Calculated properties

Formula	System	Theory	Remark	Thermodynamic charge-state transition energy (+2/+1) measured from the valence band top of 4H-SiC [eV]	Depth of the +2/+1 charge transition level below the conduction band edge of 4H-SiC [eV]	(+2/+1) charge transition level above the a-SiO2 VBM [eV]	E_c − E(+2/+1), amorphous SiO2 [eV]	Thermodynamic charge-state transition energy (+1/0) measured from the valence band top of 4H-SiC [eV]	Depth of the +1/0 charge transition level below the conduction band edge of 4H-SiC [eV]
O vacancy near where SiO2 meets the (1-100) face of 4H-SiC	a-SiO2 side, 0.4 Å from interface 1, site with 2 Si nearest neighbors	hybrid DFT (HSE06)	one site in one model; a metastable level; this method missed its lab check	0.64	2.49	2.80	4.67	0.12	3.02